Compound, Symmetry, Case, Method, Remark, Result
Sr₂ZnPAs, -, "(100)-oriented film, about 14 Å thick (on the ordered crystal's own axes)", DFT-HSE06, -, computed band-gap energy 1.13 eV
CoNi₂Cu₂Al₅ (110), "P4mm, No. 99", 4.1 Å film, DFT-HSE06, doubtful: it includes the strain energy of another functional's geometry, surface energy 1.44 J/m²
La2PtAuZn4, Amm2, -, DFT-r2SCAN, -, lattice constant a 7.072 Å; lattice parameter b 4.536 Å; c-axis length 10.06 Å
Pb₄SnSSe₄ (100), "C2/m, No. 12", 12.3 Å film, DFT-r2SCAN, -, valence band maximum below the vacuum level 4.81 eV
InAl5As6, C2, "neutral As-on-In antisite, 48-atom cell, from the pure elements", LAK, doubtful: it includes the strain energy of another functional's geometry, ΔEf 2.21 eV
Co2B, I4/mcm, "Ir substituting for Co, 1 in 16", DFT-PBEsol, -, density of states N(E) averaged over approximately EF ± 0.4 eV 1.021 states/eV per atom; spin polarization near the Fermi level -44.07 %; cell spin magnetic moment 13.48 μB; max. atomic spin moment ms 1.183 μB
CsHgFCl2, P21/m, "(010) surface, 11.2 Å film", DFT-HSE06, -, valence band maximum below the vacuum level 7.11 eV
Rh₈Pt₃, "C2/m, No. 12", -, DFT-r2SCAN, -, lattice constant a 8.588 Å; lattice parameter b 3.837 Å; c-axis length 9.781 Å
RuPdGa₂ (110), "P4/mmm, No. 123", 10.8 Å film, r2SCAN+SOC, -, computed band-gap energy 0.00 eV
Na4Ag2SbBi, Amm2, "neutral Ag vacancy, 32-atom cell, from the pure elements", DFT (LDA), doubtful: it includes the strain energy of another functional's geometry, ΔEf 0.88 eV
MnFe₄Ni₅ (101), "P4/m, No. 83", 8.9 Å film, DFT-HSE06, doubtful: it includes the strain energy of another functional's geometry, surface energy 2.12 J/m²
MgCd₂Ga, "Cmcm, No. 63", -, vdW-DF3-opt1, doubtful: it includes the strain energy of another functional's geometry, E_form -0.04 eV atom⁻¹
IGZO, R3m, "Zn-site B, 1 out of 4", DFT-r2SCAN, -, lattice constant a 3.320 Å; c-axis length 24.94 Å; average bond length at the dopant site (4 nearest neighbors) 1.527 Å; lattice volume change on a per-atom basis -2.675 %
CoMnS₃ (010), "P2₁/m, No. 11", 6.5 Å film, DFT-PBEsol, doubtful, ⟨dNN⟩ 2.130 Å; film thickness measured between the outermost atomic centers 5.518 Å; smallest interatomic separation 2.092 Å
ZrTi2SnSe8, P2/m, "sheet, 1 layer", HSE06+D3(BJ), -, computed minimum direct band gap 0.835 eV
CaV2O5, Pmmn, -, PBEsol+DMFT, -, largest long-lived d-shell local moment in the paramagnetic state 0.996 μB; max. instantaneous d moment 1.578 μB